## silicon(100) covered by LaRh$_2$
r²SCAN results
interfacial energy γ: -0.96 J m-2

## silver iodide (110)/InGaSb$_2$(100) [zincblende (110)] junction, fit 3
r2SCAN+rVV10 with dielectric-dependent hybrid r2SCAN band edges results
remark: this method missed its lab check
valence band lineup (AgI measured from InGaSb$_2$): -1.43 eV
conduction band lineup (AgI measured from InGaSb$_2$): 1.48 eV

## silver aluminum sulfide (103)/zinc hexafluorostannate (01-12) junction
r2SCAN+rVV10 with HSE06 band edges results
valence band lineup (AgAlS$_2$ measured from ZnSnF$_6$): 4.51 eV
conduction band lineup (AgAlS$_2$ measured from ZnSnF$_6$): 1.37 eV

## palladium monosilicide (101) on gallium arsenide (110)
r2SCAN+rVV10 with HSE06 band edges results
remark: this method failed a lab check: a barrier's change between two metals on one substrate
E$_c$ − E$_F$ at the interface: 0.91 eV
E$_F$ − E$_v$ at the interface: 0.40 eV

## YB2 on 6H-SiC(000-1)
r²SCAN results
interfacial energy γ: 1.45 J m-2

## AlGaN$_2$(100)/tetragonal molybdenum dioxide (101) interface
r2SCAN+rVV10 results
remark: an idealized interface; this method failed its lab check
frozen-ion A/C of the interface: 0.4 m²/F
additional equivalent oxide thickness (EOT) with clamped ions: 0.2 Å

## AlGaN$_2$(000-1) covered by α-FeSi$_2$
r2SCAN with HSE06 band edges results
remark: this method failed its lab check
E$_c$ − E$_F$ at the interface: -0.33 eV
E$_F$ − E$_v$ at the interface: 4.51 eV

## niobium pentoxide (100)/Ba$_3$As$_2$O$_8$(0001) junction
r2SCAN+rVV10 with HSE06 band edges results
valence band lineup (Nb$_2$O$_5$ measured from Ba$_3$As$_2$O$_8$): -0.70 eV
conduction band lineup (Nb$_2$O$_5$ measured from Ba$_3$As$_2$O$_8$): -2.86 eV

## rhombohedral germanium telluride (11-20)/Na$_2$HgO$_2$(001) interface
r2SCAN+rVV10 results
interface separation energy: 0.28 J m-2
smallest cross-interface atomic separation: 3.23 Å
interfacial dipole shift: 0.66 eV

## Al$_{0.5}$Ga$_{0.5}$As on GaAs(001) with F incorporated interstitially at the interface, 0.78×10¹⁴ per cm²
r²SCAN results
energy to transfer the dopant from the GaAs interior to the interface: -0.80 eV
energy to transfer the dopant from the Al$_{0.5}$Ga$_{0.5}$As interior to the interface: -0.07 eV

## germanium(110) covered by scandium dodecaboride
r2SCAN with HSE06 band edges results
remark: this method failed its lab check
E$_c$ − E$_F$ at the interface: 0.54 eV
E$_F$ − E$_v$ at the interface: 0.11 eV

## Te$_3$SeO$_8$(001)/germanium(110) interface
r2SCAN+rVV10 results
interface separation energy: 0.22 J m-2
smallest cross-interface atomic separation: 2.01 Å
interfacial dipole shift: -1.16 eV